formula; symmetry; case; functional; remark; highest zone-center phonon [cm⁻¹]
rubidium cadmium chloride; P6_3/mmc; biaxially strained by +1.5% in the (10-10) plane; DFT (r2SCAN); without LO-TO splitting; 258
HfNa2TeO6; R-3; -; HISS+SOC; without LO-TO splitting; 924
ordered Mg0.25Hg0.75Te; P-4m2; -; hybrid DFT (HSE06); without LO-TO splitting; 260
Zn-La-Y-Al compound ZnLaYAl; F-43m; -; PET-MAD-S 1.6 (machine-learned potential); without LO-TO splitting; 201